Simulation summary

r2SCAN predicts that CdFeCsAs2 in P4/nmm has a heat of formation of -0.4 eV atom⁻¹.